At the r²SCAN+rVV10 level, a surface Ru atom (bonded to O and 9 Ru, and to Br of the adsorbate; 1.1 Å below the adsorbate-free surface's top heavy atom; one of 2 alike) beside intact adsorbed TiBr4 on Ru(0001) with one hcp-bound O atom per four top-layer Ru atoms (2×2 periodicity) (0.99 nm⁻² coverage) (remark: partly dissociated, with a bond stretched by over 18%; at best metastable, as a reacted form is lower; a bond of the surface opens) shows an interatomic distance between bonded Ru and O atoms of 2.02 Å, a smallest bonded Ru–Ru distance of 2.58 Å, a largest bonded Ru–Ru distance of 2.84 Å and an interatomic distance of the Ru-Br bond (substrate to adsorbate) of 2.61 Å.